Compound & Space group & Functional & Theoretical band gap [eV] & lab value \\
\hline
K2TaNbO6 & Pm & PBE0@PBE & 4.45 & KTa0.5Nb0.5O3 (alloy): band gap = 3.6 eV \\